Computed values

the reaction Ru(tmm)(CO)3* → Ru(CO)3* + tmm* on Ru(10-15) precovered with 11.8 H per nm², 1.69 nm² cell, tmm: trimethylenemethane by harmonic transition-state theory on r²SCAN+rVV10//rev-vdW-DF2 (remark: the same calculation in rev-vdW-DF2 missed its lab check on clean surfaces' barriers; a ligand is bound by another atom than usual; may be too fast, as any rise to the separated fragments isn't counted) => log10 of the forward rate constant in s⁻¹ (200 °C) 4.8, log10 of the forward rate constant in s⁻¹ (300 °C) 6.4, log10 of the forward rate constant in s⁻¹ (400 °C) 7.5